Calculated properties

ωB97X-D3(BJ) run on the gas-phase reaction MoH2Cp2 + SiF(OSiH3)3 → MoH2CpF + Si(OSiH3)3(cyclo[CHCHCHCHCH]), second reactant: a molecular model of a fluoride; surface modeled: silica finished: length of the reacting Mo–C bond in the first reactant = 2.22 Å, Mo–C Mayer bond order in the first reactant (reacting bond) = 2.41, q_Hirshfeld(Mo) in the first reactant = 0.35 e, length of the reacting Si–F bond in the second reactant = 1.58 Å, Mayer bond order of the reacting Si-F bond in the second reactant = 1.22, Hirshfeld partial charge on Si at the reaction site of the second reactant = 0.63 e
ωB97X-D3(BJ) run on transition state of the gas-phase protolysis MoCp2Cl2 + HI → MoCpCl2I + CpH, triplet path, step 1 of 2 finished: d(Mo–C) for the bond broken by the reaction = 2.25 Å, Mo-C Mayer bond order (bond broken by the reaction) = 1.71, d(H–I) for the bond broken by the reaction = 1.92 Å, H-I Mayer bond order (bond broken by the reaction) = 0.57, molybdenum–iodine distance for the bond that the reaction forms = 4.85 Å, Mayer bond order of the Mo–I bond formed in the reaction = 0.04